Relaxed structures from a DFT study of an O vacancy near the interface of SiO2 on the polar faces of Al0.25Ga0.75N

They can include metastable forms and reference structures, such as a clean host or a free molecule. Learned potentials proposed many of the starting structures, and made any amorphous part.

A periodic cell (Al20Ga59H6N75O72Si33), relaxed in r2SCAN:
265
Lattice="11.4786 0 0 -0.4415 11.4701 0 0.8757 -0.6175 24.9292" pbc="T T T"
N 2.326 8.821 0.449
N 8.512 7.159 0.512
N 4.655 11.057 0.569
N 9.44 4.139 0.67
N 6.272 4.881 0.733
N 3.33 5.702 0.707
N 0.19 6.426 0.701
N 5.444 7.932 0.677
N 7.265 1.895 0.85
N 1.071 3.379 0.841
N 10.781 9.547 0.843
N 1.912 0.408 0.873
N 10.413 1.117 0.919
N 4.171 2.681 0.933
N 7.818 10.332 0.852
Ga 10.328 7.696 1.234
Ga 4.125 9.297 1.211
Ga 6.82 0.082 1.344
Ga 3.781 0.837 1.302
Ga 11.19 4.681 1.337
Ga 8.066 5.381 1.254
Ga 1.955 7.015 1.261
Ga 7.247 8.516 1.307
Al 1.082 10.055 1.273
Ga 9.054 2.377 1.399
Ga 2.827 3.958 1.415
Al 5.056 6.164 1.363
Al 9.525 10.844 1.439
Al 0.629 1.646 1.46
Ga 5.947 3.156 1.483
N 8.095 5.425 3.232
N 2.03 7 3.24
N 10.337 7.707 3.209
N 7.219 8.472 3.249
N 4.164 9.216 3.207
N 1.157 9.97 3.188
N 6.83 0.079 3.291
N 3.781 0.842 3.272
N 0.68 1.633 3.321
N 9.035 2.389 3.34
N 2.866 3.981 3.347
N 11.227 4.674 3.281
N 5.067 6.203 3.262
N 9.509 10.784 3.308
N 5.968 3.188 3.392
Al 5.483 7.975 3.848
Ga 2.007 0.313 3.867
Ga 10.383 1.112 3.936
Ga 4.185 2.638 3.935
Ga 1.092 3.422 3.944
Ga 9.453 4.19 3.926
Al 6.382 4.954 3.905
Al 3.321 5.735 3.889
Ga 0.229 6.466 3.867
Ga 8.578 7.2 3.874
Al 2.441 8.748 3.867
Ga 10.845 9.489 3.863
Ga 7.725 10.265 3.899
Ga 4.63 11.011 3.907
Ga 7.271 1.864 3.958
N 2.015 0.322 5.81
N 6.412 4.938 5.796
N 3.306 5.745 5.785
N 0.277 6.433 5.838
N 8.613 7.211 5.822
N 5.497 8.007 5.753
N 2.486 8.726 5.787
N 10.861 9.498 5.813
N 7.713 10.297 5.85
N 10.397 1.1 5.872
N 7.276 1.824 5.889
N 4.2 2.632 5.872
N 1.076 3.43 5.876
N 9.524 4.188 5.874
N 4.676 10.996 5.867
Ga 2.873 3.948 6.434
Al 11.264 4.686 6.448
Al 2.017 6.98 6.416
Ga 10.392 7.717 6.434
Ga 7.274 8.486 6.443
Al 4.224 9.239 6.429
Ga 9.516 10.765 6.449
Al 6.851 0.071 6.454
Ga 3.773 0.825 6.473
Ga 0.704 1.605 6.464
Ga 9.054 2.377 6.472
Ga 5.984 3.159 6.494
Ga 8.159 5.434 6.51
Ga 5.094 6.212 6.456
Ga 1.154 10.013 6.455
N 6.87 0.084 8.333
N 11.272 4.667 8.335
N 2.043 6.974 8.322
N 4.296 9.207 8.329
N 3.752 0.87 8.423
N 0.757 1.568 8.41
N 9.062 2.354 8.404
N 2.928 3.914 8.363
N 5.169 6.183 8.421
N 10.39 7.734 8.376
N 7.276 8.451 8.387
N 1.19 10.074 8.422
N 9.549 10.755 8.398
N 5.973 3.178 8.456
N 8.132 5.401 8.47
Al 4.211 2.653 8.935
Ga 0.247 6.46 8.942
Ga 10.43 1.106 8.959
Ga 1.151 3.402 8.981
Ga 9.516 4.133 9.034
Ga 3.385 5.685 9.009
Al 5.567 7.939 9.018
Ga 2.521 8.765 8.973
Ga 10.909 9.487 9.023
Ga 7.729 10.256 8.969
Ga 4.679 11.038 8.995
Al 2.047 0.348 9.077
Ga 7.291 1.836 9.076
Al 6.41 4.911 9.132
Ga 8.631 7.203 9.063
N 4.18 2.692 10.776
N 10.447 1.109 10.905
N 1.133 3.371 10.897
N 0.308 6.509 10.873
N 5.576 7.939 10.893
N 2.568 8.724 10.944
N 7.803 10.244 10.89
N 4.664 11.028 10.919
N 7.336 1.809 11.044
N 9.552 4.035 10.968
N 3.332 5.732 10.982
N 8.688 7.162 11.003
N 10.954 9.515 11.008
N 2.038 0.389 11.054
N 6.405 4.88 11.12
Al 2.036 6.989 11.227
Ga 9.562 10.772 11.217
Ga 3.895 0.934 11.456
Al 0.683 1.66 11.547
Ga 11.337 4.689 11.472
Al 4.324 9.248 11.49
Al 9.084 2.278 11.564
Ga 5.909 3.018 11.584
Ga 2.879 3.911 11.615
Ga 8.253 5.354 11.633
Ga 7.361 8.45 11.576
Ga 10.446 7.719 11.721
Ga 1.265 10.011 11.686
Ga 5.082 6.236 11.792
Ga 6.896 0.007 11.851
O 5.117 1.94 13.066
H 2.884 3.876 13.135
O 4.737 9.333 13.149
O 11.818 1.887 13.241
O 11.462 5.171 13.235
O 9.166 1.882 13.293
H 10.478 7.799 13.254
O 8.745 5.182 13.387
O 7.336 8.797 13.381
O 1.557 9.619 13.439
O 4.873 6.251 13.637
Si 6.172 9.891 13.668
Si 10.506 2.056 14.118
Si 10.152 5.195 14.13
Si 5.103 2.37 14.644
O 6.261 3.532 14.748
Si 2.467 9.404 14.745
O 3.213 7.96 14.808
O 10.314 3.655 14.896
Si 4.058 6.597 14.991
O 3.41 10.723 14.951
O 3.63 2.878 15.088
O 6.013 10.25 15.246
O 2.937 5.421 15.277
O 10.169 6.258 15.349
O 5.49 1.171 15.65
O 10.829 1.512 15.634
O 7.674 5.647 15.827
Si 4.727 11.06 15.818
Si 2.729 3.949 15.888
O 1.159 3.507 15.967
Si 7.003 4.171 16.038
O 1.572 9.389 16.077
Si 11.162 3.002 16.242
Si 8.909 6.606 16.309
O 4.962 6.684 16.397
O 8.596 8.197 16.419
O 8.092 3.123 16.63
O 10.667 9.819 16.806
O 5.871 4.366 17.175
Si 9.204 9.396 17.338
O 4.456 10.644 17.344
O 3.138 3.9 17.428
Si 0.674 9.441 17.366
O 8.189 10.654 17.523
O 10.467 3.27 17.653
Si 5.481 5.853 17.714
O 9.341 6.137 17.797
Si 8.876 3.013 18.05
O 0.712 7.988 18.119
O 1.212 10.593 18.399
O 6.82 6.373 18.521
O 8.729 1.557 18.696
Si 3.066 4.679 18.824
Si 5.07 -0.359 18.875
Si 8.184 0.039 18.852
O 1.729 5.591 18.944
O 4.34 5.689 18.851
O 9.53 8.911 18.858
Si 8.28 5.783 18.972
O 6.608 0.063 19.063
O 4.195 0.989 19.107
O 8.331 4.149 19.072
Si 1.225 7.078 19.36
O 4.213 9.845 19.81
Si 1.448 -0.361 19.931
O 3.141 3.475 19.893
O 2.482 7.824 20.045
O 1.893 1.181 20.188
Si 3.37 1.898 20.176
Si 9.669 9.849 20.184
O 8.379 10.818 20.179
O 10.925 10.866 20.267
O 8.795 6.423 20.35
O 11.469 6.847 20.393
Si 3.101 9.139 20.755
O 1.904 10.22 20.941
Si 10.054 7.115 21.103
O 9.803 8.708 21.307
O 4.271 1.908 21.518
O 5.807 -0.236 22.045
O 3.607 8.683 22.235
Si 5.235 1.163 22.569
O 10.066 6.463 22.605
O 6.137 8.638 23.132
O 5.38 4.208 23.198
O 6.435 1.943 23.34
O 11.493 4.275 23.254
O 2.777 4.686 23.333
O 1.566 7.297 23.251
O 10.238 1.898 23.364
O 8.801 4.076 23.369
O 7.393 6.239 23.406
O 8.227 -0.574 23.547
O 1.577 0.857 23.485
O 4.676 6.618 23.535
Ga 6.033 10.383 23.49
O 8.702 8.316 23.628
Si 2.71 8.361 23.569
O 10.357 10.324 23.602
O 4.154 0.613 23.725
Ga 7.036 3.714 23.714
Ga 1.211 5.553 23.676
Si 8.939 6.732 23.726
O 2.001 9.837 23.725
Si 10.236 3.444 23.781
Si 4.226 5.072 23.835
Si 6.151 7.243 23.83
Ga 11.312 0.568 23.871
Si 2.737 -0.076 24.045
Si 8.884 9.852 24.01
H 1.973 2.748 24.745
H 8.113 1.246 24.753
H 5.146 2.103 24.849
H 11.602 9.02 24.751

A periodic cell (Al20Ga59H6N75O72Si33, net moment 2 μB), relaxed in r2SCAN:
265
Lattice="11.4786 0 0 -0.4415 11.4701 0 0.8757 -0.6175 24.9292" pbc="T T T"
N 8.516 7.172 0.516
N 2.33 8.836 0.454
N 4.661 11.074 0.575
N 9.447 4.154 0.678
N 6.277 4.897 0.74
N 3.334 5.717 0.717
N 0.196 6.439 0.711
N 5.448 7.949 0.684
N 1.08 3.394 0.846
N 10.789 9.562 0.848
N 1.922 0.423 0.878
N 10.421 1.13 0.923
N 7.273 1.911 0.854
N 4.182 2.697 0.939
N 7.825 10.346 0.858
Ga 10.335 7.711 1.237
Ga 4.13 9.314 1.215
Ga 6.827 0.097 1.346
Ga 3.79 0.854 1.308
Ga 11.198 4.694 1.343
Ga 8.072 5.396 1.258
Ga 1.96 7.03 1.267
Ga 7.254 8.53 1.31
Al 1.091 10.07 1.28
Ga 9.063 2.391 1.403
Ga 2.836 3.972 1.42
Al 5.063 6.181 1.369
Al 9.533 10.859 1.443
Al 0.638 1.661 1.462
Ga 5.957 3.172 1.489
N 8.109 5.446 3.24
N 2.043 7.019 3.248
N 10.349 7.726 3.213
N 4.177 9.236 3.216
N 1.171 9.989 3.195
N 6.844 0.098 3.296
N 3.796 0.861 3.28
N 0.694 1.652 3.324
N 9.049 2.408 3.347
N 11.242 4.692 3.287
N 5.079 6.223 3.27
N 7.232 8.49 3.255
N 9.522 10.802 3.312
N 5.982 3.206 3.399
N 2.88 4 3.353
Ga 2.021 0.332 3.872
Ga 10.399 1.13 3.938
Ga 4.198 2.658 3.938
Ga 1.106 3.441 3.949
Ga 9.468 4.21 3.929
Al 6.396 4.974 3.907
Al 3.333 5.754 3.895
Ga 0.241 6.485 3.872
Ga 8.592 7.222 3.883
Al 5.499 7.995 3.855
Al 2.456 8.767 3.873
Ga 10.859 9.506 3.865
Ga 7.738 10.284 3.901
Ga 4.647 11.03 3.913
Ga 7.286 1.881 3.963
N 2.035 0.343 5.817
N 6.431 4.962 5.798
N 3.324 5.765 5.794
N 0.295 6.457 5.843
N 8.633 7.24 5.834
N 5.521 8.031 5.765
N 2.506 8.747 5.795
N 10.879 9.519 5.813
N 10.421 1.121 5.873
N 7.296 1.845 5.898
N 4.217 2.656 5.877
N 1.095 3.452 5.881
N 9.545 4.214 5.877
N 7.732 10.32 5.853
N 4.703 11.018 5.878
Ga 2.888 3.969 6.444
Al 2.034 7.001 6.422
Ga 10.416 7.743 6.45
Al 4.243 9.26 6.433
Ga 9.537 10.786 6.448
Al 6.88 0.091 6.466
Ga 3.797 0.848 6.467
Ga 0.725 1.628 6.473
Ga 9.082 2.401 6.47
Ga 6.003 3.184 6.488
Al 11.287 4.71 6.454
Ga 8.18 5.46 6.509
Ga 5.113 6.236 6.457
Ga 7.298 8.517 6.458
Ga 1.167 10.033 6.459
N 11.304 4.694 8.341
N 2.064 6.995 8.329
N 4.319 9.233 8.34
N 6.913 0.107 8.359
N 3.792 0.892 8.418
N 0.789 1.589 8.419
N 9.098 2.382 8.398
N 2.946 3.934 8.376
N 5.191 6.213 8.424
N 10.422 7.767 8.392
N 7.307 8.494 8.414
N 1.206 10.092 8.422
N 9.571 10.778 8.387
N 5.996 3.208 8.452
N 8.154 5.431 8.466
Al 4.237 2.677 8.937
Ga 10.454 1.109 8.971
Ga 7.33 1.886 9.046
Ga 1.166 3.424 9.007
Ga 9.547 4.166 9.027
Ga 3.405 5.709 9.01
Ga 0.269 6.484 8.967
Al 5.596 7.965 9.019
Ga 2.533 8.786 8.968
Ga 7.797 10.293 9.008
Ga 4.708 11.062 8.975
Al 2.088 0.36 9.059
Al 6.433 4.941 9.124
Ga 8.666 7.228 9.06
Ga 10.913 9.536 9.066
N 4.214 2.715 10.777
N 10.488 1.149 10.88
N 1.15 3.386 10.94
N 9.573 4.088 10.947
N 0.336 6.525 10.903
N 5.609 7.963 10.904
N 2.601 8.745 10.939
N 4.714 11.048 10.927
N 2.119 0.381 11.009
N 7.381 1.862 11.034
N 3.354 5.755 10.98
N 8.72 7.2 10.996
N 10.97 9.561 11.024
N 7.865 10.291 10.968
N 6.422 4.907 11.105
Al 2.061 7.013 11.238
Ga 3.932 0.968 11.49
Al 0.75 1.629 11.496
Al 9.157 2.342 11.547
Ga 11.34 4.708 11.537
Al 4.346 9.257 11.459
Ga 6.932 0.052 11.632
Ga 5.937 3.054 11.577
Ga 2.903 3.935 11.618
Ga 8.273 5.389 11.629
Ga 7.401 8.467 11.553
Ga 9.638 10.85 11.552
Ga 10.483 7.757 11.74
Ga 1.281 10.029 11.684
Ga 5.099 6.239 11.788
O 5.13 1.861 13.045
H 2.961 3.902 13.135
O 4.745 9.361 13.136
O 0.53 1.472 13.214
O 9.304 1.947 13.253
O 11.37 5.152 13.294
H 10.488 7.865 13.263
O 8.665 5.22 13.374
O 7.369 8.763 13.398
O 1.563 9.579 13.425
O 4.868 6.276 13.629
Si 6.145 9.682 13.801
Si 10.587 1.241 13.9
Si 10.046 5.231 14.198
Si 5.091 2.324 14.628
O 6.271 3.458 14.721
O 3.196 7.928 14.812
Si 2.417 9.355 14.763
Si 4.021 6.541 14.989
O 3.393 10.655 14.966
O 3.618 2.828 15.051
O 10.078 3.952 15.191
O 2.907 5.357 15.227
O 10.012 6.524 15.21
O 5.997 10.199 15.3
O 10.73 1.456 15.49
O 5.472 1.115 15.631
O 1.081 3.381 15.75
Si 2.626 3.869 15.806
Si 4.679 11.027 15.849
O 7.638 5.581 15.855
Si 11.022 2.985 16.046
Si 6.997 4.087 16.041
O 1.502 9.361 16.074
Si 8.822 6.639 16.284
O 4.934 6.632 16.381
O 8.398 8.207 16.486
O 8.011 3.005 16.684
O 10.577 9.736 16.774
O 5.8 4.282 17.119
O 2.969 3.832 17.367
Si 0.586 9.399 17.36
Si 9.113 9.375 17.363
O 4.429 10.603 17.365
O 10.487 3.035 17.583
O 8.137 10.659 17.564
Si 5.45 5.764 17.685
O 9.327 6.16 17.751
Si 8.914 2.928 18.038
O 0.669 7.956 18.118
O 1.103 10.567 18.387
O 6.791 6.256 18.509
O 8.694 1.528 18.792
Si 2.983 4.614 18.762
O 4.276 5.6 18.785
Si 5.03 -0.388 18.899
Si 8.138 0.023 18.91
O 1.669 5.55 18.921
Si 8.294 5.737 18.93
O 9.494 8.906 18.874
O 8.426 4.117 19.037
O 6.557 0.045 19.099
O 4.138 0.949 19.096
Si 1.191 7.038 19.348
O 3.079 3.425 19.848
O 4.168 9.815 19.822
Si 1.382 -0.4 19.93
O 2.468 7.764 20.025
O 1.861 1.125 20.217
Si 3.325 1.863 20.168
Si 9.62 9.828 20.21
O 8.309 10.764 20.23
O 8.78 6.399 20.316
O 10.861 10.862 20.295
O 11.451 6.825 20.401
Si 3.052 9.088 20.744
O 1.828 10.139 20.913
Si 10.026 7.087 21.091
O 9.775 8.676 21.317
O 4.254 1.901 21.496
O 5.792 -0.23 22.05
O 3.579 8.655 22.222
Si 5.226 1.178 22.558
O 10.038 6.445 22.599
O 6.126 8.653 23.141
O 5.373 4.215 23.21
O 6.432 1.957 23.323
O 11.494 4.284 23.262
O 2.774 4.706 23.344
O 1.538 7.319 23.278
O 10.236 1.907 23.378
O 8.799 4.082 23.384
O 7.385 6.249 23.416
O 1.579 0.872 23.495
O 4.675 6.63 23.545
Ga 6.035 10.401 23.491
O 8.229 -0.564 23.555
O 8.698 8.324 23.641
Si 2.701 8.37 23.574
O 10.359 10.332 23.605
O 4.154 0.646 23.73
Ga 7.033 3.723 23.714
Ga 1.206 5.567 23.683
Si 8.934 6.739 23.73
O 2.018 9.858 23.723
Si 10.236 3.454 23.789
Si 4.225 5.086 23.845
Si 6.149 7.259 23.837
Ga 11.314 0.577 23.872
Si 8.887 9.861 24.016
Si 2.744 -0.056 24.05
H 1.982 2.764 24.75
H 8.124 1.263 24.757
H 11.611 9.034 24.756
H 5.155 2.114 24.853

A periodic cell (Al20Ga59H6N75O72Si33, charge +1, net moment 1 μB), relaxed in r2SCAN:
265
Lattice="11.4786 0 0 -0.4415 11.4701 0 0.8757 -0.6175 24.9292" pbc="T T T"
N 2.36 8.844 0.416
N 8.545 7.18 0.512
N 4.689 11.082 0.542
N 9.473 4.16 0.648
N 5.481 7.958 0.649
N 6.307 4.905 0.705
N 3.363 5.727 0.68
N 0.221 6.448 0.677
N 7.298 1.921 0.824
N 1.106 3.403 0.815
N 10.818 9.573 0.817
N 7.853 10.363 0.841
N 1.949 0.432 0.85
N 10.447 1.139 0.897
N 4.208 2.707 0.906
Ga 8.099 5.399 1.228
Ga 1.988 7.039 1.224
Ga 10.365 7.722 1.206
Ga 4.157 9.32 1.173
Al 1.119 10.078 1.243
Ga 6.852 0.109 1.314
Ga 3.817 0.862 1.27
Ga 11.225 4.702 1.305
Al 5.091 6.19 1.329
Ga 7.279 8.545 1.281
Al 0.663 1.67 1.431
Ga 9.088 2.398 1.372
Ga 2.862 3.983 1.382
Al 9.563 10.87 1.417
Ga 5.982 3.182 1.454
N 3.813 0.868 3.244
N 8.13 5.449 3.211
N 5.1 6.23 3.235
N 2.063 7.027 3.212
N 10.372 7.737 3.184
N 7.252 8.502 3.229
N 4.197 9.245 3.181
N 1.188 9.999 3.164
N 6.863 0.108 3.265
N 0.713 1.659 3.296
N 9.069 2.412 3.319
N 2.899 4.006 3.321
N 11.262 4.698 3.253
N 9.544 10.812 3.288
N 6.001 3.212 3.369
Ga 2.04 0.342 3.836
Ga 0.261 6.491 3.828
Ga 8.613 7.228 3.834
Al 5.516 8.004 3.813
Al 2.472 8.777 3.829
Ga 10.878 9.517 3.835
Ga 10.419 1.137 3.91
Ga 7.306 1.887 3.928
Ga 4.215 2.661 3.898
Ga 1.124 3.447 3.911
Ga 9.49 4.214 3.89
Al 6.415 4.98 3.868
Al 3.352 5.762 3.851
Ga 7.758 10.298 3.866
Ga 4.664 11.041 3.871
N 5.53 8.039 5.73
N 2.048 0.356 5.788
N 4.227 2.654 5.844
N 1.106 3.456 5.85
N 9.563 4.215 5.843
N 6.446 4.966 5.768
N 3.336 5.772 5.758
N 0.304 6.46 5.805
N 8.65 7.242 5.787
N 2.511 8.76 5.754
N 10.886 9.53 5.793
N 7.745 10.335 5.825
N 4.711 11.034 5.838
N 10.434 1.126 5.855
N 7.312 1.848 5.868
Al 6.882 0.098 6.435
Ga 3.805 0.849 6.448
Ga 0.738 1.634 6.443
Ga 9.093 2.407 6.436
Ga 6.011 3.178 6.436
Ga 2.9 3.968 6.389
Al 11.3 4.715 6.417
Ga 5.125 6.241 6.398
Al 2.039 7.013 6.363
Ga 10.427 7.746 6.401
Ga 7.32 8.524 6.389
Al 4.247 9.282 6.374
Ga 1.177 10.05 6.418
Ga 9.544 10.796 6.429
Ga 8.204 5.465 6.453
N 6.899 0.109 8.336
N 2.952 3.936 8.328
N 11.312 4.699 8.312
N 2.058 7.011 8.273
N 7.326 8.495 8.339
N 4.313 9.262 8.274
N 3.784 0.892 8.416
N 0.792 1.601 8.404
N 9.102 2.389 8.373
N 5.996 3.196 8.402
N 8.181 5.432 8.417
N 5.198 6.215 8.4
N 10.421 7.764 8.351
N 1.206 10.114 8.389
N 9.567 10.788 8.398
Ga 10.462 1.14 8.938
Al 4.237 2.678 8.9
Ga 3.373 5.716 8.904
Ga 0.272 6.492 8.922
Al 5.603 8.016 8.885
Ga 2.537 8.806 8.907
Ga 7.333 1.882 9.022
Ga 1.18 3.434 8.967
Ga 9.56 4.166 9.002
Al 6.474 4.912 9.008
Ga 8.663 7.233 9.022
Ga 10.934 9.518 8.998
Ga 7.761 10.282 8.969
Ga 4.703 11.067 8.991
Al 2.076 0.372 9.066
N 4.201 2.723 10.744
N 5.611 8.034 10.758
N 10.474 1.148 10.889
N 1.174 3.417 10.898
N 9.592 4.081 10.94
N 3.343 5.779 10.925
N 0.339 6.548 10.864
N 2.581 8.773 10.853
N 7.821 10.262 10.946
N 7.373 1.889 10.988
N 6.46 4.896 11.026
N 8.701 7.198 10.963
N 10.97 9.545 10.988
N 4.693 11.039 10.964
N 2.07 0.405 11.07
Ga 5.154 6.265 11.22
Al 2.054 7.061 11.211
Ga 9.598 10.815 11.216
Ga 3.919 0.974 11.486
Al 0.713 1.694 11.535
Ga 5.924 3.04 11.538
Ga 11.366 4.732 11.479
Al 4.313 9.249 11.453
Al 9.122 2.33 11.551
Ga 2.917 3.941 11.604
Ga 8.307 5.397 11.609
Ga 7.367 8.467 11.568
Ga 10.461 7.753 11.705
Ga 1.281 10.009 11.676
Ga 6.929 0.075 11.763
O 5.086 1.987 13.034
H 3.007 3.997 13.131
O 4.485 8.898 13.11
O 0.384 1.941 13.224
O 11.416 5.235 13.241
H 10.399 7.835 13.237
O 9.216 1.932 13.277
O 8.712 5.152 13.376
O 7.105 8.381 13.362
O 1.523 9.323 13.37
Si 10.554 2.096 14.112
Si 10.108 5.206 14.147
Si 5.692 8.516 14.116
Si 5.119 2.24 14.658
O 5.27 7.022 14.685
Si 2.282 9.353 14.794
O 3.312 10.619 14.828
O 6.209 3.441 14.877
O 10.351 3.676 14.915
O 3.663 2.725 15.216
O 2.954 7.944 15.31
O 5.719 9.674 15.275
O 5.596 0.884 15.403
O 3.231 5.34 15.413
O 10.068 6.255 15.377
O 10.907 1.531 15.611
Si 3.997 6.765 15.671
Si 4.656 10.831 15.708
O 7.574 5.607 15.855
O 1.219 3.558 16.003
Si 2.833 3.874 16.007
O 1.258 9.662 15.979
Si 6.919 4.149 16.152
Si 11.219 3.012 16.255
Si 8.801 6.551 16.353
O 8.423 8.126 16.452
O 8.043 3.127 16.721
O 10.454 9.783 16.877
O 4.619 6.765 17.188
O 5.794 4.4 17.281
O 4.324 10.664 17.274
Si 8.999 9.329 17.386
Si 0.501 9.476 17.354
O 7.961 10.568 17.539
O 3.17 3.822 17.561
O 10.478 3.215 17.655
O 9.236 6.074 17.834
O 0.702 7.991 18.032
Si 8.896 2.942 18.093
Si 5.397 5.71 18.17
O 1.047 10.592 18.41
O 8.724 1.464 18.679
Si 4.913 -0.288 18.797
Si 8.028 0.007 18.857
O 1.702 5.576 18.874
O 6.787 6.209 18.86
O 9.326 8.83 18.897
O 6.448 0.162 19.01
O 4.004 1.042 19.011
Si 2.948 4.538 18.986
Si 8.311 5.67 19.104
O 8.405 4.041 19.178
O 4.349 5.294 19.327
Si 1.247 7.087 19.279
O 4.041 9.971 19.793
O 2.589 7.752 19.886
O 2.717 3.32 19.999
Si 0.839 10.969 19.98
Si 3.22 1.8 20.224
Si 9.49 9.802 20.199
O 8.176 10.746 20.188
O 10.732 10.838 20.246
O 1.832 0.96 20.385
O 8.924 6.304 20.434
O 11.537 6.943 20.384
Si 3.025 9.085 20.691
O 1.646 9.919 20.905
Si 10.127 7.119 21.137
O 9.727 8.681 21.323
O 4.282 1.884 21.445
O 5.824 -0.227 22.024
O 3.597 8.656 22.154
Si 5.26 1.184 22.523
O 10.173 6.512 22.659
O 6.158 8.66 23.098
O 5.408 4.226 23.175
O 11.54 4.271 23.231
O 1.576 7.326 23.241
O 6.466 1.971 23.278
O 8.84 4.106 23.347
O 2.807 4.724 23.306
O 10.254 1.909 23.35
O 7.441 6.26 23.381
O 8.264 -0.556 23.526
O 1.606 0.882 23.478
O 4.718 6.641 23.509
Si 2.738 8.38 23.526
Ga 6.07 10.406 23.46
Ga 1.232 5.576 23.648
O 8.716 8.331 23.648
O 10.392 10.335 23.582
O 4.182 0.667 23.699
Ga 7.07 3.736 23.674
Si 8.985 6.75 23.728
O 2.07 9.872 23.684
Ga 11.339 0.584 23.846
Si 10.269 3.458 23.757
Si 4.259 5.099 23.805
Si 6.195 7.267 23.797
Si 2.777 -0.042 24.024
Si 8.918 9.872 23.998
H 8.151 1.273 24.727
H 2.006 2.77 24.718
H 11.635 9.046 24.725
H 5.18 2.127 24.82
